Compound & System & Method & Remark & Result \\
\hline
Mn substituting for Al at the coincidence interface of Al-terminated θ-CuAl2(001) with TiN(001) & substituting for Al 1.0 Å from the interface plane, one solute atom per 0.72 nm², matched at 1:4 surface cells, rotated by 0°, TiN strained by 0.3% and 0.3% & r2SCAN meta-GGA & not checked against measurements; an idealized interface, with no sites tried inside the TiN & segregation energy from a substitutional site in bulk CuAl2 (negative if bound) -0.11 eV \\
P substituting for Al at the coincidence interface of Al-terminated θ-CuAl2(001) with Ti(0001) & area per solute 1.08 nm², surface cell ratio 3:15, relative rotation 15°, residual Ti strain 0.1% / -3.6% & RPBE & not checked against measurements; an idealized interface, with no sites tried inside the Ti; the partner has distorted; may depend strongly on the coverage; the interface was relaxed in a higher electronic state; the solute relaxes over 1 Å off that site & segregation energy from a substitutional site in bulk CuAl2 (negative if bound) (most stable site) -1.28 eV \\
Mg at an Al site of the [001] Σ5 (310) symmetric tilt grain boundary in θ-CuAl$_2$ & on the Al site under the strongest compression, 1 solute/0.91 nm² & r2SCAN meta-GGA & not checked against measurements & segregation energy from a substitutional site in bulk CuAl2 (negative if bound) 0.37 eV \\
θ-CuAl$_2$(001)/WC-type TaN(0001) coincidence interface with Al and Ta terminations respectively, Cl on an Al site & substituting for Al 3.2 Å from the interface plane, one solute atom per 1.08 nm², matched at 3:15 surface cells, rotated by 15°, TaN strained by 0.1% and -3.7% & r2SCAN meta-GGA & not checked against measurements; an idealized interface, with no sites tried inside the TaN; the solute relaxes over 1 Å off that site & segregation energy from a substitutional site in bulk CuAl2 (negative if bound) -1.53 eV \\
Ta substituting for Cu at the coincidence interface of Al-terminated θ-CuAl$_2$(001) with O-terminated α-quartz SiO$_2$(0001) & substituting for Cu 1.9 Å from the interface plane, one solute atom per 1.08 nm², matched at 3:5 surface cells, rotated by 15°, SiO$_2$ strained by 3.5% and -0.4% & r2SCAN meta-GGA & not checked against measurements; an idealized interface, with no sites tried inside the SiO2; the partner has distorted & segregation energy from a substitutional site in bulk CuAl2 (negative if bound) -1.13 eV \\